First-principles data

Q: What does HSE06 give for CuPd3O4 in Pnnm, no. 58?
A: The theoretical electronic band gap is 1.8 eV.

Task: estimate the HSE06 result for Li2SrTiSe4 in I-42m, no. 121.
Answer: theoretical electronic band gap 2.3 eV

Q: What does HSE06 give for PdSi3P4 in I-42m, no. 121?
A: The theoretical electronic band gap is 0.9 eV.

Q: What does HSE06 give for Cs3CuSi4 in Pmmn, no. 59?
A: The theoretical electronic band gap is 1.6 eV.

Task: estimate the HSE06 result for MgZnSi2As4 in I-4.
Answer: theoretical electronic band gap 1.8 eV

Q: What does r²SCAN+rVV10 give for Sb4O4BrF3 in Pm?
A: The theoretical electronic band gap is 3.2 eV.

Q: What does HSE06 give for Li2CuIn2AlTe6 in I-42d, no. 122?
A: The theoretical electronic band gap is 2.0 eV.

Q: What does r²SCAN give for Sr3W2O7 in I4/mmm, no. 139?
A: The theoretical electronic band gap is 0.0 eV.

Q: What does HSE06 give for LaAlWO6 in P312, no. 149?
A: The theoretical electronic band gap is 4.6 eV.

Q: What does r²SCAN give for Cu3TaO4 in Cmmm, no. 65?
A: The theoretical electronic band gap is 0.6 eV.

Task: estimate the r²SCAN+rVV10 result for Ge(SO4)2 in C2/c.
Answer: theoretical electronic band gap 4.8 eV

Task: estimate the r²SCANh result for ordered CsCd0.5Zn0.5AuTe2 in C222, no. 21.
Answer: theoretical electronic band gap 2.5 eV